{"compound": "CaBi2O4", "space_group": "C2/m", "method": "r²SCAN+rVV10", "shear elastic modulus [GPa]": 32, "Young's modulus [GPa]": 81}